Calculated properties

GdZnPO (11-20) surface in No. 166, slab thickness = 3.9 Å | PBEsol+SOC | ionization potential 4.64 eV
Ga8Te3Se5, As_Se (site 1 of 5) in a sheet, 6.67% As substitution | r2SCAN (remark: doubtful) | ionization potential 5.74 eV